Computed values

| compound | symmetry | system | method | remark | result |
|---|---|---|---|---|---|
| SnBa3N | P6_3/mmc | v_{Sn} (q = 0), periodic cell with 30 atoms | optPBE-vdW | - | density of states within about 0.4 eV of the Fermi energy 0.707 states/eV per atom |
| Sr2Ca3IrPd | P-1 | - | SOGGA11 | - | density of states within about 0.4 eV of the Fermi energy 0.497 states/eV per atom |
| SnAg2Pd9 | P4/mmm | Sn_{Ag} (q = 0), periodic cell with 24 atoms | r²SCAN | - | density of states within about 0.4 eV of the Fermi energy 0.746 states/eV per atom |
| A15 IrMo3 | - | Hf_{Mo}, sublattice concentration 1/24 | HSEsol | - | density of states within about 0.4 eV of the Fermi energy 0.870 states/eV per atom |
| SnAg3Se4 | I-42m | - | N12 | - | density of states within about 0.4 eV of the Fermi energy 0.552 states/eV per atom |
| Mg2Sc6C | Fm-3m | N substituting for C, 1 in 4 | HSE12s | - | density of states within about 0.4 eV of the Fermi energy 0.710 states/eV per atom |
| Ni7Ti4Ge6 | Im-3m | - | HSE06 | - | density of states within about 0.4 eV of the Fermi energy 0.629 states/eV per atom |
| Ga2Pd3Ba | P6/mmm | Cd_{Ga}, sublattice concentration 1/12 | HSE06 | - | density of states within about 0.4 eV of the Fermi energy 0.242 states/eV per atom |
| Mo3Hf2Si4 | P2_1/c | - | vdW-DF3-opt2 | - | density of states within about 0.4 eV of the Fermi energy 0.560 states/eV per atom |
| Ba2SbTe5 | I4mm | Sn_{Sb}, sublattice concentration 1/4 | optB88-vdW | - | density of states within about 0.4 eV of the Fermi energy 0.261 states/eV per atom |
| FeCo2Ni2 | I4mm | Au substituting for Co (next to 8 Co and 4 Fe), 1 in 18 | r2SCAN+rVV10 | - | density of states within about 0.4 eV of the Fermi energy 0.855 states/eV per atom; spin polarization ratio near the Fermi energy -66.24 %; total spin moment ms of the cell 68.58 Bohr magnetons; maximum local spin moment 2.965 Bohr magnetons |
| CrMoV2 | Fm-3m | Mn_{Mo}, sublattice concentration 1/8 | BLYP | - | density of states within about 0.4 eV of the Fermi energy 0.899 states/eV per atom |
| Nb15Ti | Pm-3m | v_{Nb} (q = 0) (site 3 of 4), periodic cell with 32 atoms | OFR2 | - | density of states within about 0.4 eV of the Fermi energy 1.261 states/eV per atom |
| ScRh6P4 | P-6 | - | HSE06 | - | density of states within about 0.4 eV of the Fermi energy 0.330 states/eV per atom |
| Sn2GeSi | Cm | - | r2SCAN+SOC | - | density of states within about 0.4 eV of the Fermi energy 0.048 states/eV per atom |
| SnNbS2Se2 | P-3m1 | In_{Sn}, sublattice concentration 1/4 | rVV10 | - | density of states within about 0.4 eV of the Fermi energy 0.410 states/eV per atom |
| Ag3FeF7 | Cmmm | v_{Ag} (q = 0) (8-fold site), periodic cell with 33 atoms | PBEsol | not the ground state | density of states within about 0.4 eV of the Fermi energy 0.459 states/eV per atom; spin polarization ratio near the Fermi energy 30.53 %; total spin moment ms of the cell 11.02 Bohr magnetons; maximum local spin moment 3.746 Bohr magnetons |
| Al4CrHf | Pmma | - | vdW-DF-C09 | - | density of states within about 0.4 eV of the Fermi energy 0.568 states/eV per atom; spin polarization ratio near the Fermi energy -8.26 %; maximum local spin moment 1.036 Bohr magnetons |
| GeSi7 | R-3m | Mg substituting for Si (next to 6 Si), 1 in 28 | SCAN | - | density of states within about 0.4 eV of the Fermi energy 0.466 states/eV per atom |
| Co6FeMn5 | Cmmm | v_{Mn} (q = 0) (site 1 of 3), periodic cell with 36 atoms | PBEsol | - | density of states within about 0.4 eV of the Fermi energy 0.934 states/eV per atom; spin polarization ratio near the Fermi energy 55.21 %; total spin moment ms of the cell 68.46 Bohr magnetons; maximum local spin moment 2.804 Bohr magnetons |
| BiPtSe | P2_13 | - | PBEsol | - | density of states within about 0.4 eV of the Fermi energy 0.432 states/eV per atom |
| Ga2In4N5As | P1 | - | r2SCAN+SOC | - | density of states within about 0.4 eV of the Fermi energy 0.071 states/eV per atom |
| PdBaP | P-6m2 | - | WC | doubtful | density of states within about 0.4 eV of the Fermi energy 0.703 states/eV per atom |
| Sn4Ti6Y | R-3m | - | HSE03 | - | density of states within about 0.4 eV of the Fermi energy 0.931 states/eV per atom |